Within r²SCAN, As2 Hf1 Se2 Zr1 (space group Imm2, orthorhombic) is found to have a 4p-projected electron count per Se site in the occupied bands of 4.5 and a centroid of the occupied Se 4p PDOS (E_F = 0) of -3.14 eV.

Within r²SCAN, Ba7 In3 N2 (space group Cmmm, orthorhombic) is found to have a net magnetization of 0.00 Bohr magnetons per atom.

Within r²SCAN, Ag1 Au1 Zn3 (space group Cmcm, orthorhombic) is found to have an average volume per atom of 16.3 Å³/atom.

Ba1 C1 Cs1 F1 O3 (space group P-6m2, hexagonal) was studied in r²SCAN, where its average volume per atom equals 19.8 Å³/atom.